SCAN gives In₂AlPSb₂ [I-4m2] a hole mass (harmonic mean over directions) of 0.100 m_e.

DFT (LDA) gives TaWS₃Te [P3m1] (remark: doubtful: it includes the strain energy of another functional's geometry) a formation energy of -0.88 eV per atom.

DFT-PBE predicts that Li₄CaCdGe₂ [R-3m] (+2% biaxial strain in the (0001) plane) has a calculated band gap of 0.00 eV.

DFT (LDA) gives NaLaTe₂ [R-3m] a volume of 32.6 Å³ per atom.

DFT-PBEsol predicts that W2MoSi6 [C222] (+4.5% uniaxial strain along [100]) has a longest distance from Mo to its first shell of neighbours of 2.721 Å and a mean transverse strain of -0.777 %.

SCAN gives zinc silicon nitride [P3m1] a hole mass (harmonic mean over directions) of 0.670 m_e.

PBE+U predicts that Ba₅SrMn₆O₁₈ [P-6m2] has a lattice constant a of 5.694 Å and a lattice constant c of 14.23 Å.

DFT-PBEsol gives TiNbGe2 [Cmmm] (+1.2% shear strain between [010] and [001]) a mean distance to the nearest neighbour of 2.596 Å, a shortest distance from Ti to its first shell of neighbours of 2.577 Å and a longest distance from Ti to its first shell of neighbours of 2.577 Å.